We ran r2SCAN meta-GGA on a Zn atom (bonded to 4 O; 2.41 Å from the defect) at an O vacancy holding two H (charge +2; as one H on metal and a hydroxyl; the missing O was bonded to 3 Ga; nearest metals Ga at 1.6 Å, Ga at 2.1 Å, Ga at 2.7 Å, Ga at 2.9 Å and In at 3.4 Å) in a-InGaZnO4 model prepared by cooling at 3 K/ps (remark: such values missed their lab check; a learned potential made the glass; includes a lasting rearrangement of the glass) and found that its QCC C_Q for Zn-67 is 20.5 MHz and its electric field gradient asymmetry parameter is 0.47.